Calculated properties

Compound  Symmetry  System  Functional  Remark  Result
aluminum nitride  -  S-vacancy pair (S_N–Vac_Al), charge 0, spin 1, about Cs symmetry, nucleus: Al with 4 N at 1.88 to 1.89 Å, 1.88 Å from the atom with the most spin, mean of 2 alike  DFT-HSE06  -  quadrupole coupling constant CQ(²⁷Al) 3.02 MHz; ηQ 0.66; integrated spin magnetization in the atom's Voronoi volume -0.001 electrons; Ns↑ − Ns↓ in the atom's PAW sphere -0.003 electrons; atomic p spin population ρp (PAW sphere) -0.005 electrons; atomic d spin population ρd (PAW sphere) 0.004 electrons
amorphous In-Zn oxide (In:Zn = 5:1)  -  O atom (bonded to 4 In; 2.78 Å from the defect) at an O vacancy holding one H (charge +1; as H on metal; the missing O was bonded to 3 In and 1 Zn; nearest metals In at 2.1 Å, In at 2.2 Å, In at 2.6 Å, Zn at 3.3 Å and In at 3.4 Å)  LAK on r²SCAN geometries  such values missed their lab check; a learned potential made the glass  ¹⁷O quadrupole coupling constant (C_Q) -2.34 MHz
4H-SiC  P63mc  Os on Si's site, 4H polytype, charge 0, on the Si site with 4 C at 1.89 to 1.90 Å, atom: Si with 4 C at 1.86 to 1.89 Å, 3.1 Å from the defect  r²SCAN ΔSCF  such values missed their lab check; the frozen core may make Si's shifts 10 to 20% too large  Si 2p XPS chemical shift vs. the equivalent site in the defect-free crystal -0.14 eV; Si 2p BE shift referenced to the mean over Si sites in the pristine host -0.15 eV; Si 2p initial-state CLS vs. the equivalent site in defect-free bulk -0.06 eV; core-hole screening component of the silicon 2p XPS chemical shift vs. the same crystallographic site in the defect-free crystal -0.08 eV
a-SiO2 (4.1 OH/nm²)  -  band of the symmetric Si-O stretch of O bonded to C and Si (mixed with the symmetric Si-O stretch of O bonded to two Si; motion of the slab's own bonds; one mode per cell) at the reacting site after the step O-H* + Si(nPr)(OMe)3 → O-Si(OMe)3* + C3H8, slab model with a cell area of 1.5 nm²  DFT-PBEsol  one small patch, and a learned potential made the glass; the product may have lower forms  average bond length for the stretching mode 1.635 Å
wurtzite ZnO with Mn on 4.17% of the cation sites  -  stress-free, one quasi-random Zn46Mn2O48 cell, uniform polarization reversal through the layered hexagonal structure  r²SCAN+rVV10  -  VTS per cation 22.51 Å^3; axial ratio c/a of the saddle-point configuration 1.301
chlorinated (0001) surface of α-Al2O3 carrying 5.1 terminal (singly bonded) Cl and 5.1 bridging OH per nm²  -  surface Al atom (bonded to 3 O and Cl, and to O of the adsorbate; 1.8 Å below the adsorbate-free surface's top heavy atom) beside the adsorbed product of the step O-H* + AlMe2(OiPr) → O-AlMe(OiPr)* + CH4, at a coverage of 0.73/nm²  PBEsol ΔSCF on r²SCAN+rVV10 geometries  its lab check passed, but had no case like this; the product may have lower forms  Al 2p3/2 binding energy shift relative to the substrate peak 0.39 eV
a-In–Ga–Zn–O with cation ratio In:Ga:Zn = 3:1:1  -  O atom (bonded to 3 In; to 4 In without the defect; 3.81 Å from the defect) at interstitial H (charge +1; as a hydroxyl; nearest metals In at 2.3 Å, In at 2.6 Å, In at 2.7 Å, In at 2.9 Å and In at 3.3 Å)  LAK on r²SCAN geometries  such values missed their lab check; a learned potential made the glass; includes a lasting rearrangement of the glass  ¹⁷O quadrupole coupling constant (C_Q) 3.54 MHz
gaseous Mo(NtBu)H  -  name: (tert-butylimido)hydridomolybdenum  G0W0@ωB97X-D3(BJ)//ωB97X-D3(BJ)  not checked against measurements  binding energy of occupied level 13, counted from the highest, with levels of like energy grouped 14.0 eV; binding energy of occupied level 14, counted from the highest, with levels of like energy grouped 15.3 eV; binding energy of occupied level 15, counted from the highest, with levels of like energy grouped 15.5 eV; binding energy of occupied level 16, counted from the highest, with levels of like energy grouped 17.7 eV; binding energy of occupied level 17, counted from the highest, with levels of like energy grouped 22.4 eV; binding energy of occupied level 18, counted from the highest, with levels of like energy grouped 22.9 eV
fluorinated monoclinic ZrO2(-111) surface at a F coverage of 18.0 nm⁻²  -  ligand transfer F* + Al(C2H5)3 → C2H5* + AlF(C2H5)2, which hands C2H5 to a top Zr atom (originally bonded to 5 F and 3 O), in-plane supercell area: 1.33 nm2  RPBE//r²SCAN+rVV10  not checked against measurements; the starting site has a lower form; the surface is metastable, as it has a lower form  energy of the deepest well located, relative to the separated reactants 0.00 eV; reaction energy from the deepest bound state found to the separated products 0.38 eV
vacant O site with 2 N occupying 2 adjacent O sites, near the amorphous ZrO2/amorphous Al2O3 interface  -  in the amorphous Al2O3, 0.1 Å away from interface 1  DFT-r2SCAN  one site in one model; involves a charge at which two N have bonded as N2 or its anion; a nearby site is lower; a lower state of another sort isn't counted; includes a wider rearrangement of the stack; the same calculation in HSE06 missed its lab check  E(+5/+3) − EV, with EV of amorphous ZrO2 1.45 eV; E(+4/+3) − EV, with EV of amorphous ZrO2 1.43 eV; E(+3/+2) − EV, with EV of amorphous ZrO2 1.60 eV
monoclinic As2Se3  P21/c  Rh on As's site, on the 4e site with 3 Se neighbours at a mean 2.42 Å, with the pure elements as reservoirs  rev-vdW-DF2 with HSE06 band edges  not checked against measurements  formation energy with the Fermi level at midgap 0.59 eV; energetically most favorable charge state, Fermi level halfway between VBM and CBM 0.00 e
gallium arsenide  -  Si-vacancy pair (Si_As–Vac_Ga), M_tot = 0 μ_B at q = -2, M_tot = 1 μ_B at q = -3  HISS + one-dimensional multiphonon theory with HSE06 coupling  the pair isn't bound at some charges; from an extrapolated curve; other routes probably dominate; such values missed their lab check badly, and real capture can be far faster  direct MPE electron capture cross section at 300 K (initial charge -2) 3.9e-20 cm²